Simulation summary

[DFT-PBEsol] Ga5Al2Sb7 in R3m, neutral Ga-on-Sb antisite (site 1 of 7), 42-atom cell, from the pure elements (remark: doubtful: it relaxed to a cell whose proportions differ from the given one's by over 8%): defect formation enthalpy ΔHf = 1.04 eV